Simulation summary

* Ru_Sc substitution at the Σ5 (310)[001] STGB in Cu3Au-type Al3Sc, with 0.95 solute atoms per square nanometre: r2SCAN (remark: not checked against measurements) segregation energy from the same sort of site in bulk Al3Sc (negative if bound) at the most stable site -1.08 eV